- BiMgO3 [Pnma], hole-type charge carriers: HSE06 with spin–orbit coupling S (600 K, doping 1e+18 cm⁻³) 9 μV K⁻¹, S (600 K, doping 1e+19 cm⁻³) 9 μV K⁻¹, S (600 K, doping 1e+20 cm⁻³) 15 μV K⁻¹, S (600 K, doping 1e+21 cm⁻³) 43 μV K⁻¹
- CuInSeS [Cc], electron carriers: HSE06 with spin–orbit coupling S (600 K, doping 1e+18 cm⁻³) -318 μV K⁻¹, S (600 K, doping 1e+19 cm⁻³) -143 μV K⁻¹, S (600 K, doping 1e+20 cm⁻³) -47 μV K⁻¹
- SrV2O6 (strontium metavanadate) [P-31m], hole-type charge carriers: r²SCAN with spin–orbit coupling S (600 K, doping 1e+18 cm⁻³) 803 μV K⁻¹, S (600 K, doping 1e+19 cm⁻³) 605 μV K⁻¹, S (600 K, doping 1e+20 cm⁻³) 409 μV K⁻¹, S (600 K, doping 1e+21 cm⁻³) 225 μV K⁻¹
- Cu2HgGeSe2S2 [Fmm2], electrons: HSE06 with spin–orbit coupling S (600 K, doping 1e+18 cm⁻³) -317 μV K⁻¹, S (600 K, doping 1e+19 cm⁻³) -144 μV K⁻¹, S (600 K, doping 1e+20 cm⁻³) -67 μV K⁻¹
- double perovskite Cs2NaBiF6, electron carriers: r²SCAN with spin–orbit coupling S (600 K, doping 1e+18 cm⁻³) -677 μV K⁻¹, S (600 K, doping 1e+19 cm⁻³) -479 μV K⁻¹, S (600 K, doping 1e+20 cm⁻³) -284 μV K⁻¹, S (600 K, doping 1e+21 cm⁻³) -110 μV K⁻¹
- beta-zinc molybdate, electron carriers: HSE06 with spin–orbit coupling S (600 K, doping 1e+18 cm⁻³) -621 μV K⁻¹, S (600 K, doping 1e+19 cm⁻³) -424 μV K⁻¹, S (600 K, doping 1e+20 cm⁻³) -234 μV K⁻¹, S (600 K, doping 1e+21 cm⁻³) -88 μV K⁻¹
- K2Li(NH2)3 [P42/m], hole-type charge carriers: HSE06 with spin–orbit coupling (remark: The holes are so heavy that they may hop rather than move in bands, which the calculation assumes) S (600 K, doping 1e+18 cm⁻³) 826 μV K⁻¹, S (600 K, doping 1e+19 cm⁻³) 627 μV K⁻¹, S (600 K, doping 1e+20 cm⁻³) 429 μV K⁻¹, S (600 K, doping 1e+21 cm⁻³) 230 μV K⁻¹
- In2SiF6 [Fmmm], electrons: r²SCAN with spin–orbit coupling S (600 K, doping 1e+18 cm⁻³) -618 μV K⁻¹, S (600 K, doping 1e+19 cm⁻³) -420 μV K⁻¹, S (600 K, doping 1e+20 cm⁻³) -230 μV K⁻¹, S (600 K, doping 1e+21 cm⁻³) -81 μV K⁻¹
- KC6O3NH2Cl2 [P-1], holes: HSE06 with spin–orbit coupling S (600 K, doping 1e+18 cm⁻³) 690 μV K⁻¹, S (600 K, doping 1e+19 cm⁻³) 491 μV K⁻¹, S (600 K, doping 1e+20 cm⁻³) 293 μV K⁻¹, S (600 K, doping 1e+21 cm⁻³) 100 μV K⁻¹
- CuC2NH2Br [P-1], hole-type charge carriers: r²SCAN with spin–orbit coupling (remark: The undoped crystal's own electrons and holes change the coefficient by 10 μV/K or more up to 10¹⁹ per cm³ at 900 K, and the second set's often at heavier doping and lower temperature too. Those values hang on the gap, and on giving electrons and holes the same relaxation time. r2SCAN usually makes a gap too narrow. HSE06 gives these bands a gap of 2.04 eV) S (600 K, doping 1e+18 cm⁻³) 782 μV K⁻¹, S (600 K, doping 1e+19 cm⁻³) 591 μV K⁻¹, S (600 K, doping 1e+20 cm⁻³) 392 μV K⁻¹, S (600 K, doping 1e+21 cm⁻³) 193 μV K⁻¹
- Ba3SrSi8O8N8 [P1], electron carriers: HSE06 with spin–orbit coupling S (600 K, doping 1e+18 cm⁻³) -580 μV K⁻¹, S (600 K, doping 1e+19 cm⁻³) -381 μV K⁻¹, S (600 K, doping 1e+20 cm⁻³) -184 μV K⁻¹, S (600 K, doping 1e+21 cm⁻³) -39 μV K⁻¹
- Na4OBr2 [I4/mmm], hole-type charge carriers: r²SCAN with spin–orbit coupling (remark: The holes are so heavy that they may hop rather than move in bands, which the calculation assumes) S (600 K, doping 1e+18 cm⁻³) 844 μV K⁻¹, S (600 K, doping 1e+19 cm⁻³) 646 μV K⁻¹, S (600 K, doping 1e+20 cm⁻³) 447 μV K⁻¹, S (600 K, doping 1e+21 cm⁻³) 248 μV K⁻¹
- CaBe2As2 [P-3m1], electron carriers: HSE06 with spin–orbit coupling S (600 K, doping 1e+18 cm⁻³) -670 μV K⁻¹, S (600 K, doping 1e+19 cm⁻³) -472 μV K⁻¹, S (600 K, doping 1e+20 cm⁻³) -275 μV K⁻¹, S (600 K, doping 1e+21 cm⁻³) -94 μV K⁻¹
- NbFeSb (niobium iron antimonide) [F-43m], hole-type charge carriers: HSE06 with spin–orbit coupling S (600 K, doping 1e+18 cm⁻³) 750 μV K⁻¹, S (600 K, doping 1e+19 cm⁻³) 552 μV K⁻¹, S (600 K, doping 1e+20 cm⁻³) 355 μV K⁻¹, S (600 K, doping 1e+21 cm⁻³) 170 μV K⁻¹
- β-Mg2P2O7 [C2/m], electrons: HSE06 with spin–orbit coupling S (600 K, doping 1e+18 cm⁻³) -486 μV K⁻¹, S (600 K, doping 1e+19 cm⁻³) -290 μV K⁻¹, S (600 K, doping 1e+20 cm⁻³) -118 μV K⁻¹
- KAs4O6Br [P6/mmm], electrons: r²SCAN with spin–orbit coupling S (600 K, doping 1e+18 cm⁻³) -704 μV K⁻¹, S (600 K, doping 1e+19 cm⁻³) -506 μV K⁻¹, S (600 K, doping 1e+20 cm⁻³) -313 μV K⁻¹, S (600 K, doping 1e+21 cm⁻³) -142 μV K⁻¹
- SrCa(CO3)2 [Pmc21], electron carriers: r²SCAN with spin–orbit coupling S (600 K, doping 1e+18 cm⁻³) -630 μV K⁻¹, S (600 K, doping 1e+19 cm⁻³) -432 μV K⁻¹, S (600 K, doping 1e+20 cm⁻³) -244 μV K⁻¹, S (600 K, doping 1e+21 cm⁻³) -102 μV K⁻¹
- TiSn4O10 [P-1], hole-type charge carriers: r²SCAN with spin–orbit coupling S (600 K, doping 1e+18 cm⁻³) 642 μV K⁻¹, S (600 K, doping 1e+19 cm⁻³) 444 μV K⁻¹, S (600 K, doping 1e+20 cm⁻³) 251 μV K⁻¹, S (600 K, doping 1e+21 cm⁻³) 95 μV K⁻¹
- SrZnBi2 [I4/mmm], hole-type charge carriers: r²SCAN with spin–orbit coupling (remark: The undoped crystal's own electrons and holes change the coefficient by 10 μV/K or more up to 10²⁰ per cm³ at 300 K, up to 10²¹ at 600 K and up to 10²¹ at 900 K, and the second set's often at heavier doping and lower temperature too. Those values, of which some even have their sign reversed, hang on the overlap, and on giving electrons and holes the same relaxation time. r2SCAN can close a real gap. HSE06 gives these bands no gap) S (600 K, doping 1e+18 cm⁻³) -46 μV K⁻¹, S (600 K, doping 1e+19 cm⁻³) -45 μV K⁻¹, S (600 K, doping 1e+20 cm⁻³) -32 μV K⁻¹, S (600 K, doping 1e+21 cm⁻³) 36 μV K⁻¹
- Mg2TeSe [I-42d], electron carriers: HSE06 with spin–orbit coupling S (600 K, doping 1e+18 cm⁻³) -376 μV K⁻¹, S (600 K, doping 1e+19 cm⁻³) -190 μV K⁻¹, S (600 K, doping 1e+20 cm⁻³) -84 μV K⁻¹
- Ag2Al2GeO6 [C2/m], electron carriers: r²SCAN with spin–orbit coupling S (600 K, doping 1e+18 cm⁻³) -512 μV K⁻¹, S (600 K, doping 1e+19 cm⁻³) -316 μV K⁻¹, S (600 K, doping 1e+20 cm⁻³) -139 μV K⁻¹
- wurtzite aluminum antimonide [P63mc], hole-type charge carriers: HSE06 with spin–orbit coupling S (600 K, doping 1e+18 cm⁻³) 486 μV K⁻¹, S (600 K, doping 1e+19 cm⁻³) 296 μV K⁻¹, S (600 K, doping 1e+20 cm⁻³) 146 μV K⁻¹
- Hf2ZrNiPd3As4 [Pm], hole-type charge carriers: r²SCAN with spin–orbit coupling (remark: The undoped crystal's own electrons and holes change the coefficient by 10 μV/K or more up to 10²⁰ per cm³ at 300 K, up to 10²¹ at 600 K and up to 10²¹ at 900 K, and the second set's often at heavier doping and lower temperature too. Those values, of which some even have their sign reversed, hang on the overlap, and on giving electrons and holes the same relaxation time. r2SCAN can close a real gap. HSE06 gives these bands no gap) S (600 K, doping 1e+18 cm⁻³) -3 μV K⁻¹, S (600 K, doping 1e+19 cm⁻³) -2 μV K⁻¹, S (600 K, doping 1e+20 cm⁻³) 4 μV K⁻¹, S (600 K, doping 1e+21 cm⁻³) 35 μV K⁻¹
- BiRhTeO6 [P-31c], holes: HSE06 with spin–orbit coupling S (600 K, doping 1e+18 cm⁻³) 719 μV K⁻¹, S (600 K, doping 1e+19 cm⁻³) 521 μV K⁻¹, S (600 K, doping 1e+20 cm⁻³) 323 μV K⁻¹, S (600 K, doping 1e+21 cm⁻³) 131 μV K⁻¹
- KMgH3 (potassium magnesium hydride) [Pm-3m], hole-type charge carriers: HSE06 with spin–orbit coupling S (600 K, doping 1e+18 cm⁻³) 651 μV K⁻¹, S (600 K, doping 1e+19 cm⁻³) 453 μV K⁻¹, S (600 K, doping 1e+20 cm⁻³) 260 μV K⁻¹, S (600 K, doping 1e+21 cm⁻³) 101 μV K⁻¹
- Tb(HCO2)3 (terbium formate) [R3m], electron carriers: DFT-HSE06 S (600 K, doping 1e+18 cm⁻³) -670 μV K⁻¹, S (600 K, doping 1e+19 cm⁻³) -472 μV K⁻¹, S (600 K, doping 1e+20 cm⁻³) -278 μV K⁻¹, S (600 K, doping 1e+21 cm⁻³) -110 μV K⁻¹
- BeSnAsP [I212121], holes: r²SCAN with spin–orbit coupling (remark: The undoped crystal's own electrons and holes change the coefficient by 10 μV/K or more up to 10¹⁸ per cm³ at 900 K, and the second set's often at heavier doping and lower temperature too. Those values hang on the gap, and on giving electrons and holes the same relaxation time. r2SCAN usually makes a gap too narrow. HSE06 gives these bands a gap of 1.33 eV) S (600 K, doping 1e+18 cm⁻³) 521 μV K⁻¹, S (600 K, doping 1e+19 cm⁻³) 332 μV K⁻¹, S (600 K, doping 1e+20 cm⁻³) 178 μV K⁻¹, S (600 K, doping 1e+21 cm⁻³) 73 μV K⁻¹
- Ag2CdSnS4 [Pm], electron carriers: r²SCAN with spin–orbit coupling (remark: The undoped crystal's own electrons and holes change the coefficient by 10 μV/K or more up to 10¹⁹ per cm³ at 300 K, up to 10¹⁹ at 600 K and up to 10²⁰ at 900 K, and the second set's often at heavier doping and lower temperature too. Those values hang on the gap, and on giving electrons and holes the same relaxation time. r2SCAN can close a real gap. HSE06 gives these bands a gap of 0.41 eV) S (600 K, doping 1e+18 cm⁻³) -40 μV K⁻¹, S (600 K, doping 1e+19 cm⁻³) -58 μV K⁻¹, S (600 K, doping 1e+20 cm⁻³) -82 μV K⁻¹
- AgGaGeSe4 [I-4], hole-type charge carriers: HSE06 with spin–orbit coupling S (600 K, doping 1e+18 cm⁻³) 708 μV K⁻¹, S (600 K, doping 1e+19 cm⁻³) 512 μV K⁻¹, S (600 K, doping 1e+20 cm⁻³) 325 μV K⁻¹, S (600 K, doping 1e+21 cm⁻³) 159 μV K⁻¹
- CaH4P2O8 [P-1], electrons: HSE06 with spin–orbit coupling S (600 K, doping 1e+18 cm⁻³) -496 μV K⁻¹, S (600 K, doping 1e+19 cm⁻³) -300 μV K⁻¹, S (600 K, doping 1e+20 cm⁻³) -126 μV K⁻¹
- Sr3Si2P4 [C2/c], holes: r²SCAN with spin–orbit coupling (remark: The undoped crystal's own electrons and holes change the coefficient by 10 μV/K or more up to 10¹⁸ per cm³ at 900 K, and the second set's often at heavier doping and lower temperature too. Those values hang on the gap, and on giving electrons and holes the same relaxation time. r2SCAN usually makes a gap too narrow. HSE06 gives these bands a gap of 1.56 eV) S (600 K, doping 1e+18 cm⁻³) 680 μV K⁻¹, S (600 K, doping 1e+19 cm⁻³) 482 μV K⁻¹, S (600 K, doping 1e+20 cm⁻³) 285 μV K⁻¹, S (600 K, doping 1e+21 cm⁻³) 101 μV K⁻¹
- MgHg2CdSe4 [I-42m], hole-type charge carriers: HSE06 with spin–orbit coupling S (600 K, doping 1e+18 cm⁻³) 615 μV K⁻¹, S (600 K, doping 1e+19 cm⁻³) 418 μV K⁻¹, S (600 K, doping 1e+20 cm⁻³) 230 μV K⁻¹, S (600 K, doping 1e+21 cm⁻³) 93 μV K⁻¹